First-principles data

RPBE ΔSCF on r²SCAN+rVV10 geometries gives a surface W atom (bonded to H and 10 W, and to 2 C of the adsorbate; 0.1 Å above the adsorbate-free surface's top heavy atom) beside reacted GaEt3 (split into C4H10Ga (on W) and C2H5 (on W)) on bare W(110) (coverage 0.88 per nm²) (remark: its lab check passed, but had no case like this; other products may be lower) a W 4f7/2 BE (vs. E<sub>F</sub>, one-point calibration to experiment) of 31.40 eV and a W 4f7/2 chemical shift referenced to the substrate's own W 4f7/2 line of 0.01 eV.